First-principles data

Task: estimate the rev-vdW-DF2//r2SCAN+rVV10 result for the reaction Si-H* + InEt3 → Si-InEt2* + C2H6 (ligand exchange on a hydrogen-ended surface) on Si(100)-(2×1), with one H on each dimer atom (1.18 nm² cell) (remark: not checked against measurements).
Answer: reactant adsorption energy (negative if bound) -0.69 eV, ΔE_rxn (separated reactants → separated products) -1.32 eV, overall reaction energy at the most favourable site found (isolated reactants → isolated products) -1.45 eV, ΔE_rxn from separated reactants to products still adsorbed on the surface -1.63 eV and E_des of the gas-phase product 0.31 eV

Task: estimate the HSE06-D3(BJ)//r2SCAN+rVV10 with a ωB97M-V cluster correction result for the etch step (*O)3Si(OH) + H2O(g) → (*O)2Si(OH)2 + *OH (H2O breaking the Si-O back bond) on α-cristobalite SiO2(101) with 4.9 NH2 per nm² (1.63 nm² cell) (remark: not checked against measurements; the surface is metastable, as it has a lower form).
Answer: reactant adsorption energy (negative if bound) -0.52 eV and reaction energy from separated reactants to product -0.02 eV

Q: What does HSE06-D3(BJ)//r2SCAN+rVV10 give for the reaction Si2Cl6(g) → Si2Cl5* + Cl* (dissociative adsorption) at the two atoms of one dimer (bare Ge and bare Ge) on H-terminated Ge(001)-(2×1) except at the reaction site (2.56 nm² surface cell) (remark: not checked against measurements)?
A: The adsorption energy before reaction (negative if bound) is -0.77 eV and the reaction energy relative to the separated reactants is -2.23 eV.

Task: estimate the ωB97M-V//r2SCAN+rVV10 result for the ligand transfer F* + GeCl4 → Cl* + GeFCl3, which hands Cl to a top Si atom (originally bonded to 3 N and 1 F) on β-Si3N4(0001) with 6.0 F and 6.0 NH per nm² (1.50 nm² cell) (remark: not checked against measurements).
Answer: adsorption energy before reaction (negative if bound) -0.44 eV, ΔE_rxn (separated reactants → separated products) 0.70 eV, reaction energy to the adsorbed products, referenced to the separated reactants, excluding desorption 0.18 eV and desorption energy of the volatile product 0.52 eV